Calculated properties

crystal & symmetry & case & method & remark & result \\
\hline
SiC & P6_3mc, no. 186 & (0001) double Shockley stacking fault (5,1), 6H polytype, Zhdanov numbers counted towards the Si face & LDA on r2SCAN geometries & not checked against measurements & planar fault energy 24.7 mJ/m² \\
CdSe & P6_3mc, no. 186 & intrinsic I2 fault on the (0001) plane & PBEsol on r2SCAN geometries & - & planar fault energy -3.0 mJ/m² \\
C & Fd-3m, no. 227 & extrinsic (extra-plane) stacking fault on (111) & HSE06 on r2SCAN geometries & not checked against measurements & planar fault energy 273 mJ/m² \\
GaAs & F-43m, no. 216 & (111) intrinsic stacking fault, with 2×10²⁰ free holes per cm³ & r2SCAN & not checked against measurements & planar fault energy 52.2 mJ/m² \\
InN & P6_3mc, no. 186 & four-layer ABC-stacked (cubic) inclusion on (0001), both faces together & HSE06 on r2SCAN geometries & not checked against measurements & planar fault energy 203 mJ/m² \\
FeAl & Pm-3m, no. 221 & anti-phase boundary on the (110) plane, with a shift of 1/2[1-11] & LDA on r2SCAN geometries & the same calculation in r2SCAN missed its lab check & planar fault energy 293 mJ/m² \\
Os & P6_3/mmc, no. 194 & growth-type intrinsic stacking fault (I1) on (0001), under 3% compressive strain along the plane's normal, counting the work against that constant stress & PBEsol on r2SCAN geometries & not checked against measurements & planar fault energy 521 mJ/m² \\
ZnSe & F-43m & coherent twin boundary on (111), a rotation twin, with 2×10²⁰ free holes per cm³ & PBEsol on r2SCAN geometries & not checked against measurements & planar fault energy 9.6 mJ/m² \\
Rh & Fm-3m, no. 225 & (111) intrinsic stacking fault & RPBE on r2SCAN geometries & - & planar fault energy 194 mJ/m² \\
Mg & P6_3/mmc, no. 194 & extrinsic (extra-plane) stacking fault on (0001) & RPBE on r2SCAN geometries & not checked against measurements & planar fault energy 52.2 mJ/m² \\
Ti & P6_3/mmc, no. 194 & extrinsic (extra-plane) stacking fault on (0001) & r2SCAN & not checked against measurements & planar fault energy 490 mJ/m²; unrelaxed fault energy 502 mJ/m² \\
AlAs & F-43m, no. 216 & (111) intrinsic stacking fault, under 3% tensile strain along the plane's normal, counting the work against that constant stress & r2SCAN & not checked against measurements & planar fault energy 17.6 mJ/m² \\
BeO & P63mc & inversion domain boundary of the type IDB* on (10-10), under 3% tensile strain along the plane's normal, counting the work against that constant stress & HSE06 on r2SCAN geometries & not checked against measurements & planar fault energy 163 mJ/m² \\
BN & F-43m, no. 216 & (111) intrinsic stacking fault, with 2×10²⁰ free electrons per cm³ & PBEsol on r2SCAN geometries & not checked against measurements & planar fault energy 187 mJ/m² \\
AlN & P6_3mc, no. 186 & IDB* configuration of the (10-10) inversion domain boundary, with 2×10²⁰ free holes per cm³ & r2SCAN & not checked against measurements & planar fault energy 242 mJ/m² \\
Ru & Fm-3m, no. 225 & extrinsic (extra-plane) stacking fault on (111) & r2SCAN & not checked against measurements & planar fault energy -430 mJ/m²; unrelaxed fault energy -354 mJ/m² \\
ZnS & P6_3mc, no. 186 & growth-type intrinsic stacking fault (I1) on (0001) & r2SCAN & not checked against measurements & planar fault energy -6.9 mJ/m²; unrelaxed fault energy -6.7 mJ/m² \\
Zr & P6_3/mmc, no. 194 & intrinsic I2 fault on the (0001) plane, under 2% compressive biaxial strain in the plane & RPBE on r2SCAN geometries & not checked against measurements & planar fault energy 216 mJ/m² \\
I2 stacking fault on (0001) in a random wurtzite Ga0.5In0.5N alloy & - & without segregation & r2SCAN & this method missed its lab check; probably too high, by a chance of its cells & fault energy per unit area 79.2 mJ/m² \\
Ir3Ta & Pm-3m, no. 221 & anti-phase boundary on the (001) plane, with a shift of 1/2[110] & RPBE on r2SCAN geometries & the same calculation in r2SCAN missed its lab check & planar fault energy 596 mJ/m² \\
Pd & Fm-3m, no. 225 & (111) coherent twin boundary, under 3% compressive strain along the plane's normal, counting the work against that constant stress & r2SCAN & not checked against measurements & planar fault energy 99.5 mJ/m² \\
BAs & F-43m, no. 216 & extrinsic (extra-plane) stacking fault on (111) & LDA on r2SCAN geometries & not checked against measurements & planar fault energy 4.5 mJ/m² \\
InAs & F-43m, no. 216 & anti-phase boundary on the (110) plane, after sliding sideways from the ideal structure, under 2% tensile biaxial strain in the plane & HSE06 on r2SCAN geometries & not checked against measurements; the cell has little or no gap & planar fault energy 401 mJ/m² \\
Y & P63/mmc & coherent twin boundary on (10-12) & LDA on r2SCAN geometries & not checked against measurements & planar fault energy 120 mJ/m² \\
CdS & P6_3mc, no. 186 & IDB* configuration of the (10-10) inversion domain boundary, under 3% compressive strain along the plane's normal, counting the work against that constant stress & HSE06 on r2SCAN geometries & not checked against measurements & planar fault energy 118 mJ/m² \\
GaN & F-43m & intrinsic stacking fault on (111) & PBEsol on r2SCAN geometries & - & planar fault energy -44.5 mJ/m² \\
Ir & Fm-3m, no. 225 & (111) coherent twin boundary, under 2% tensile biaxial strain in the plane & PBEsol on r2SCAN geometries & not checked against measurements & planar fault energy 154 mJ/m² \\
AlSb & F-43m, no. 216 & anti-phase boundary on the (110) plane, after sliding sideways from the ideal structure, under 3% tensile strain along the plane's normal, counting the work against that constant stress & HSE06 on r2SCAN geometries & not checked against measurements & planar fault energy 412 mJ/m² \\
Al & Fm-3m & coherent twin boundary on (111), under 3% tensile strain along the plane's normal, counting the work against that constant stress & PBEsol on r2SCAN geometries & not checked against measurements & planar fault energy 45.4 mJ/m² \\
W & Im-3m, no. 229 & (112) coherent twin boundary, under 2% compressive biaxial strain in the plane & r2SCAN & not checked against measurements & planar fault energy 750 mJ/m² \\
ZnO & P63mc & prismatic stacking fault on (11-20), with a shift of 1/2[1-101] & LDA on r2SCAN geometries & not checked against measurements & planar fault energy 548 mJ/m² \\
ISF in Ga0.75Al0.25Sb (zinc blende, random alloy, (111) fault plane) & - & without segregation & HSE06 on r2SCAN geometries & the same calculation in r2SCAN missed its lab check & fault energy per unit area 37.4 mJ/m² \\